Simulation summary

Within GW (G0W0 from PBE), ordered InSe0.5S0.5 (Pmn2_1, No. 31) is found to have a calculated band-gap energy of 1.24 eV.